Simulation summary

formula  space group  system  method  remark  result
reaction 7 Al(CH3CH(CH2)CH3)3(g) + RuF5(g) → RuAl2(s) + 5 Al(CH3CH(CH2)CH3)2F(g) + 11 CH3C(CH2)CH3(g) + 11/2 H2(g)  -  -  optB88-vdW//rev-vdW-DF2  this method missed its lab check, putting depositions too far uphill  electronic reaction energy -5.51 eV; reaction free energy with each gas at 1 bar (200 °C) -16.75 eV; reaction free energy with each gas at 1 bar (300 °C) -18.77 eV; reaction free energy with each gas at 1 bar (400 °C) -20.79 eV
alpha-gallium nitride  -  In-for-Ga substitution adjacent to a vacancy on the N sublattice, charge +3, atom: N with 3 Ga at 1.92 to 1.97 Å and 1 In at 2.07 Å, 2.1 Å from the defect  r2SCAN ΔSCF  such values missed their lab check  core-level N 1s binding-energy shift (relative to the perfect crystal) 1.09 eV; initial-state part of the N 1s shift (relative to the perfect crystal) 1.30 eV; final-state (screening) part of the N 1s shift (relative to the perfect crystal) -0.21 eV
cubic Y2O3  Ia-3  Zr on Y's site next to interstitial H, charge -1, spin 1/2, on the Y site with 6 O at a mean 2.28 Å, about C1 symmetry, nucleus: Zr with 6 O at 2.15 to 2.26 Å, part of the defect and with the most spin  DD-PBE0 on HSE06 geometries  not checked against measurements  quadrupole coupling eQVzz/h of ⁹¹Zr -33.4 MHz
an O vacancy with added F near the interface of amorphous ZrO2 on amorphous Al2O3  -  0.9 Å into the amorphous Al2O3 from interface 1  HSE06  one site in one model; includes a wider rearrangement of the stack; not checked against measurements  binding energy (positive if bound) relative to interstitial F 5.5 Å into the amorphous Al2O3 (Fermi level at the CBM of amorphous ZrO2) 0.35 eV
Si(100)-(2×1), with one F on each dimer atom  -  surface F atom (bonded to Si, and to Ta of the adsorbate; 0.1 Å above the adsorbate-free surface's top heavy atom) beside intact adsorbed TaCl5, coverage 0.85 per nm²  r2SCAN on r2SCAN+rVV10 geometries  -  Bader charge of F (ground state) -0.87 e; Bader charge of F (with the core hole, counting its charge) -0.11 e
single silicon atom on the (100) face of molybdenum  -  -  transition-state theory on RPBE with PBEsol's prefactor  the same calculation in r2SCAN+rVV10 missed its lab check on barriers  rate per path of hopping in the easiest direction (25 °C) 1.5e-13 s⁻¹; rate per path of hopping in the easiest direction (100 °C) 2.2e-08 s⁻¹; rate per path of hopping in the easiest direction (250 °C) 0.017 s⁻¹; rate per path of hopping in the easiest direction (400 °C) 32 s⁻¹
amorphous GaZnO_x (Ga/Zn = 2/1)  -  Ga atom (neighbours O at 1.90, 1.91, 1.98 and 1.98 Å; H at 1.59 Å; nearest metal Ga at 2.89 Å; 1.59 Å from the defect) at interstitial H (charge -1; as H on metal; nearest metals Ga at 1.6 Å, Ga at 2.5 Å, Zn at 2.6 Å, Ga at 2.9 Å and Ga at 3.1 Å)  HSE06 ΔSCF on r2SCAN geometries  not checked against measurements; a learned potential made the glass; usually not the lowest form at this charge; without the cell's charged background, about 0.2 eV higher per unit of positive charge  core-level Ga 2p binding-energy shift (relative to its element's mean in the defect-free film) -0.82 eV
C on Si's site near the interface of SiO2 on 4H-SiC(11-20)  -  2.0 Å into the amorphous SiO2 from interface 2, at a site bonded to 1 C + 3 O  HSE06  one site in one model; this method missed its lab check  transition level above valence band of 4H-SiC (+1/0) 1.15 eV; transition level below conduction band of 4H-SiC (+1/0) 1.99 eV; transition level above valence band of amorphous SiO2 (+1/0) 3.30 eV; transition level below conduction band of amorphous SiO2 (+1/0) 4.17 eV
β-ZrF4(100)  -  ligand transfer F* + SiBr4 → Br* + SiFBr3, which hands Br to a top Zr atom (originally bonded to 6 F), 1.54 nm² cell  transition-state theory on RPBE//r2SCAN+rVV10  r2SCAN+rVV10 missed its lab check on barriers  log10 of the rate of crossing the barrier in s⁻¹ (from the gas at 1 Torr, per free site, 150 °C) -23.6; log10 of the rate of crossing the barrier in s⁻¹ (from the gas at 1 Torr, per free site, 250 °C) -19.2; log10 of the rate of crossing the barrier in s⁻¹ (from the gas at 1 Torr, per free site, 350 °C) -16.1
an As vacancy near the interface of Al2O3 on In0.5Ga0.5As(110)  -  0.6 Å into the In0.5Ga0.5As from interface 1, the upper (110) face of In0.5Ga0.5As against Al2O3, at a site bonded to 1 Al + 2 Ga + 1 In  HSE06  one site in one model; includes a wider rearrangement of the stack; not converged with the cell's size; this method missed its lab check  effective correlation energy U (charge 0) -0.35 eV
aniline adsorbed on fluorinated rutile GeO2(110), with 5.6 terminal F and 5.6 bridging F per nm²  -  coverage 0.93 per nm², intact  RPBE-D3//r2SCAN+rVV10  not checked against measurements; the gap nearly closes, so it's sensitive to the cell and method; depends on the slab's thickness  adsorption energy (negative if bound) -1.07 eV
cubic indium oxide  -  C-for-O substitution adjacent to a Ti-for-In substitution, charge +2, spin 1/2, on the In site with 6 O at a mean 2.19 Å, about C1 symmetry, nucleus: In with 5 O at 2.16 to 2.20 Å and 1 C at 2.40 Å, 2.4 Å from the atom with the most spin  r2SCAN on HSE06 geometries  -  quadrupole coupling eQVzz/h of ¹¹⁵In 111 MHz; net spin on the atom (in its Voronoi cell) 0.041 electrons
non-crystalline In–Ga–Zn oxide with [In]:[Ga]:[Zn] = 2:1:3  -  O atom (bonded to 2 In and 1 Ga; 3.78 Å from the defect) at interstitial H (charge +1; as a hydroxyl; nearest metals In at 2.5 Å, Zn at 2.6 Å, In at 2.6 Å, Zn at 2.7 Å and Zn at 2.8 Å)  r2SCAN  such values missed their lab check; a learned potential made the glass  quadrupole coupling C_Q of ¹⁷O 5.21 MHz; field-gradient asymmetry η 0.51
RhCl₃ + Cl₂ → RhCl₅ (gas phase, oxidative addition)  -  -  CCSD(T)//ωB97X-D3(BJ)  the same calculation in ωB97M-V missed its lab check on transition metals' reaction enthalpies; a ground state's spin is unsure; the path may end in a higher isomer of the product  reaction enthalpy at 298 K -30.3 kJ/mol
4H-SiC  P63mc  Ca on C's site, 4H polytype, hexagonal (h) C site, charge +2, Ca relaxed off the site, no free-carrier scattering, averaged over directions  PBEsol (partly with r2SCAN force constants) + T-matrix and Boltzmann transport  the same calculation in r2SCAN missed its lab check on dopants that give free carriers; the defect's scattering is probably a little low; may not be converged in the phonon mesh; rough, as it's largely extrapolated to long waves; rough, as its electronic state depends on the k-points  lattice thermal conductivity at 300 K (1e21 defects/cm³) 50.7 W/(m K)
single titanium atom on the (100) face of palladium  -  -  PBEsol  -  distance to the nearest Pd atom (at the easiest hop's saddle) 2.15 Å; height above the clean surface's outermost atom (at the easiest hop's saddle) 1.43 Å; Bader charge (at the easiest hop's saddle) 1.21 e; magnitude of its Hirshfeld spin moment (at the easiest hop's saddle) 0.00 μB
γ-TiAl(110) slab with one H-for-Al substitution in the top atomic layer of its Al-terminated surface  -  indices of the four-atom cell, H sits at the side of the vacancy, whose formation is included  RPBE on rescaled rev-vdW-DF2 geometries  the same calculation in rev-vdW-DF2 missed its lab check on pure metals  substitution energy (H taken from gaseous ½ H2, Al returned to solid Al) 0.78 eV; segregation energy (from the like site 5.5 Å deep, negative if this site is favored) -1.33 eV
SiMe3(NMe2) adsorbed on Ge(100)-(2×1), with one SH and one H on each dimer, and every SH on the same side of the row  -  coverage 0.78 per nm², intact  r2SCAN+rVV10  at best metastable, as a reacted form is lower in r2SCAN+rVV10  net Bader charge on the adsorbate 0.10 e; vacuum level shift on adsorption -0.66 eV
amorphous MgSiO₃ network  -  one triplet O2 molecule, at one cell's lowest site, centred 2.33 Å from the nearest atom of the undisturbed glass, closest contact O to O 2.63 Å  r2SCAN on r2SCAN+rVV10 geometries  not checked against measurements; a learned potential made the glass; the search can miss sites where the gas takes an electron or reacts  solution energy (from the free gas, negative if bound) 0.40 eV
P-4m2 GaAlAs₂ with 3.4×10²⁰ Te atoms/cm³ occupying 1.56% of the As positions  -  ordered alloy, periodic array of neutral dopants, at the undoped r2SCAN lattice, no spin-orbit coupling  TASK on r2SCAN geometries  the same calculation in HSE06 missed its lab check  computed change in the band gap (undoped host with as many electrons in jellium) -0.008 eV
N-incorporated SiO₂ on Si(001)  -  O atom (bonded to 2 Si at 1.64 to 1.65 Å with an angle of 127°; 2.8 Å from the defect's centre; 1.9 Å into the amorphous SiO2 from the interface) at a Si dangling bond (backed by three Si) with added OH (charge 0; 0.1 Å into the Si from the interface) in a stack  HSE06 ΔSCF  atoms' shifts narrowly missed their lab check; one small model of the interface  core-level O 1s binding-energy shift (relative to the mean line inside the amorphous SiO2 without the defect) 0.15 eV
amorphous InZnO_x (In/Zn = 5/1)  -  In atom (neighbours O at 2.07, 2.14, 2.15, 2.15 and 2.19 Å; nearest metal Zn at 3.02 Å; 2.54 Å from the defect) at an O vacancy (charge +2; the missing O was bonded to 2 In and 1 Zn; nearest metals Zn at 2.1 Å, In at 2.5 Å, In at 2.5 Å, Zn at 2.6 Å and In at 3.4 Å)  r2SCAN ΔSCF  not checked against measurements; a learned potential made the glass; without the cell's charged background, about 0.2 eV higher per unit of positive charge  core-level In 3d binding-energy shift (relative to its element's mean in the defect-free film) -0.04 eV
zinc-blende gallium arsenide  -  S-for-As substitution adjacent to a vacancy on the Ga sublattice, charge -2  r2SCAN  such values missed their lab check, which had only other elements; one k-point can split like atoms by about 0.3 eV  initial-state Ga 2p binding-energy shift from the perfect crystal (mean over 3 atoms 3.0 Å from the defect's centre) -0.06 eV; initial-state Ga 2p binding-energy shift from the perfect crystal (mean over 6 atoms 4.1 Å from the defect's centre) -0.60 eV; initial-state Ga 2p binding-energy shift from the perfect crystal (mean over 3 atoms 5.0 Å from the defect's centre) -0.62 eV
bare θ-TaN(0001), ending in Ta  -  surface Ta atom (bonded to H and 3 N, and to 2 C and S of the adsorbate; 0.1 Å above the adsorbate-free surface's top heavy atom) beside reacted EtSH (split into C2H5 (on Ta), S (on Ta) and H (on Ta)), coverage 1.12 per nm²  r2SCAN on r2SCAN+rVV10 geometries  the surface is metastable, as it has a lower form; other products may be lower  Bader charge of Ta (ground state) 1.14 e; Bader charge of Ta (with the core hole, counting its charge) 0.62 e
zinc-blende indium phosphide  -  O-for-P substitution adjacent to H at an interstitial site, charge +1, spin 1/2, about C3v symmetry, nucleus: P with 4 In at 2.55 to 2.56 Å, 8.11 Å from the atom with the most spin, mean of 3 alike  PBEsol on HSE06 geometries  this charge is never the stable one  net spin on the atom (in its Voronoi cell) 0.015 electrons
freestanding AlN thin film with (0001) orientation and 6 cation layers derived from the wurtzite structure (P63mc)  -  2×2 cell, with 1 × (Cl⁻ added on the positive face and H⁺ added on the negative face) per 33 Å² cell, faces named by its polarization as cut  r2SCAN+rVV10  not checked against measurements; the film left that phase as it relaxed, and what it became depends on the search  mean bond length of Cl bound to 1 cation (at the polarization's positive face) 2.12 Å; mean Bader charge of Cl bound to 1 cation (at the polarization's positive face) -0.83 e; mean bond length of N bound to 3 cations (at the polarization's positive face) 1.79 Å; mean Bader charge of N bound to 3 cations (at the polarization's positive face) -2.34 e; mean bond length of N bound to 4 cations (at the polarization's positive face) 1.88 Å; mean Bader charge of N bound to 4 cations (at the polarization's positive face) -2.41 e
AlGaSe₂Te monolayer of the α-In₂Se₃ structure type, stacked Se-Al-Te-Ga-Se upward from the bottom  -  the polar form is the one with its fourfold metal below, in the reversed form with its fourfold metal above, on the polar form's lattice  PBEsol  not checked against measurements; the gap closes away from the polar form, so it's sensitive to the k-mesh; the polar form is unstable  energy relative to the polar form -377.70 meV per 5-atom cell
Si-terminated fluorite CoSi2(111) / 7 atomic planes of N-terminated rock-salt TaN(111) / Si-terminated fluorite CoSi2(111) junction  -  listed from the bottom up, matched at 9:13:9 surface cells, strained by up to 0.4%, each crystal's close-packed rows turned from the last one's by 14° then 14°, the two leads aligned  r2SCAN  an idealized interface; a layer is distorted or partly rebuilt  net Bader charge per area of the lower CoSi2 -1.2 e/nm²; net Bader charge per area of the TaN 2.0 e/nm²; net Bader charge per area of the upper CoSi2 -0.8 e/nm²
Y at the Cu(111)/α-Al₂O₃(0001) coincidence interface with Al-terminated α-Al₂O₃  -  one solute atom per 0.72 nm², matched at 13:4 surface cells, rotated by 13.9°, Al2O3 strained by -4.2% and -4.2%  RPBE  not checked against measurements; an idealized interface, with no sites tried inside the Al2O3; the cell's two interfaces act on each other across the thin layer; a lower, rearranged form isn't counted  segregation energy from a substitutional site in bulk Cu (negative if bound) (most stable site) -2.97 eV
trimethylsilylated α-cristobalite SiO₂(101) (2.4 OSiMe3/nm², 2.4 OH/nm²)  -  B atom (in BH3; bonded to 3 H, and to C and Si of the surface) of reacted BH3 (turned into CH6B (with CH3 from the slab, on Si)), coverage 0.61 per nm²  PBEsol ΔSCF on r2SCAN+rVV10 geometries  not checked against measurements; one of several forms of this termination; other products may be lower  core-level B 1s binding-energy shift (relative to B bonded to 3 H in gaseous BH3) -3.94 eV
proton dissociation step [Co(C₅H₇O₂)(H₂O)₄]^2+ <=> [Co(C₅H₇O₂)(OH)(H₂O)₃]^+ + H^+ in water  -  ligand, in any protonation state: acetylacetonate  ωB97M-V/C-PCM//B3LYP-D4 with no outer waters and a literature proton hydration energy  the same calculation in ωB97M-V/SMD missed its lab check  pKa at 25 °C -5.1
amorphous Hf₂Si₂O₅N₂ network  -  reaction Si-N + HBr → Si-Br + H-N of one molecule with one Si-N bond, at one 1.78 Å bond picked for a low transition state, with the attacked Si bonded to 2 O and 2 N, and the leaving N to 1 Si and 3 Hf at angles of 98°, 112° and 136° to the bond  transition-state theory on r2SCAN+rVV10  not checked against measurements; a learned potential made the glass; other bonds change too; the search is unsure in glasses with a metal; the highest of 2 saddles; includes the molecule's move from another atom, where it may react more easily; rough, as the saddle's unstable mode wasn't resolved; a higher saddle may lie on the way; no tunnelling or back reaction  log10 of the rate constant in s⁻¹ (once the molecule is beside the bond, 400 °C) 0.1; log10 of the rate constant in s⁻¹ (once the molecule is beside the bond, 900 °C) 5.2